formula & space group & method & mean atomic volume [Å^3/atom] \\
\hline
vanadium silver sulfide V$_{3}$AgS$_{6}$ & R$\bar{3}$ & PET-OMat-S (machine-learned potential) & 18.5 \\